Simulation summary

We ran DD-PBE0 on HSE06 geometries on substitutional N in Si (charge 0, spin 1/2, about C3v symmetry, nucleus: Si with 3 Si at 2.32 Å, with the most spin) (remark: the isotropic part lacks core polarization) and found that its ²⁹Si isotropic hyperfine coupling constant is -186 MHz and its anisotropic ²⁹Si hyperfine constant b (A∥ = a + 2b) is -55.7 MHz.
We ran HSE06 on Al on the Si site neighboring interstitial O in 4H-SiC (P6_3mc) (4H polytype, charge 0, spin 1/2, on the quasi-cubic site of Si, about Cs symmetry, nucleus: Si with 4 C at 1.87 to 1.89 Å, 4.48 Å from the atom with the most spin, mean of 2 alike) (remark: the isotropic part lacks core polarization) and found that its ²⁹Si isotropic hyperfine coupling constant is -10.2 MHz and its anisotropic ²⁹Si hyperfine constant b (A∥ = a + 2b) is -1.43 MHz.
When a Si-on-N antisite neighboring interstitial H in β-Si3N4 (charge +1, spin 1/2, on the N site with 3 Si at a mean 1.74 Å, about Cs symmetry, nucleus: Si with 4 N at 1.70 to 1.83 Å, 4.62 Å from the atom with the most spin) is calculated with r2SCAN on HSE06 geometries (remark: this charge is never the stable one; the isotropic part lacks core polarization), the ²⁹Si isotropic hyperfine coupling constant is -22.9 MHz and the anisotropic ²⁹Si hyperfine constant b (A∥ = a + 2b) is -1.74 MHz.
When B on the Si site neighboring interstitial H in sinoite (Si2N2O) (charge -1, spin 1/2, about C1 symmetry, nucleus: Si with 1 O at 1.64 Å and 3 N at 1.71 to 1.74 Å, 2.82 Å from the atom with the most spin) is calculated with DD-PBE0 on HSE06 geometries (remark: this charge is never the stable one; the isotropic part lacks core polarization), the ²⁹Si isotropic hyperfine coupling constant is -2.16 MHz and the anisotropic ²⁹Si hyperfine constant b (A∥ = a + 2b) is -0.49 MHz.
When P on the Si site neighboring interstitial O in alpha-quartz SiO2 (P3_221) (charge 0, spin 1/2, about C2 symmetry, nucleus: Si with 4 O at 1.61 to 1.62 Å, 3.26 Å from the atom with the most spin, mean of 2 alike) is calculated with r2SCAN on HSE06 geometries (remark: the isotropic part lacks core polarization), the ²⁹Si isotropic hyperfine coupling constant is -0.03 MHz and the anisotropic ²⁹Si hyperfine constant b (A∥ = a + 2b) is -0.35 MHz.
When a missing Hf atom in hafnon (HfSiO4) (charge -3, spin 1/2, about Cs symmetry, nucleus: Si with 4 O at 1.58 to 1.66 Å, 3.24 Å from the atom with the most spin) is calculated with DD-PBE0 on HSE06 geometries (remark: this charge is never the stable one; the isotropic part lacks core polarization), the ²⁹Si isotropic hyperfine coupling constant is 0.62 MHz and the anisotropic ²⁹Si hyperfine constant b (A∥ = a + 2b) is -0.36 MHz.
We ran DD-PBE0 on HSE06 geometries on interstitial B in zinc blende Si0.5Ge0.5 (an ordered alloy, charge 0, spin 1/2, about Cs symmetry, nucleus: Si with 4 Ge at 2.40 to 2.46 Å, 5.85 Å from the atom with the most spin) (remark: this charge is never the stable one; the isotropic part lacks core polarization) and found that its ²⁹Si isotropic hyperfine coupling constant is -56.2 MHz and its anisotropic ²⁹Si hyperfine constant b (A∥ = a + 2b) is -3.99 MHz.